DFT results

[HSE06 hybrid DFT] diamond-cubic Ge, Sn on a lattice site, charge state q = 0: Sn–Ge distance to the 4 nearest Ge neighbors = 2.58 Å, Sn–Ge bond-stretching force constant (4 nearest Ge neighbours) = 7.7 eV/Å²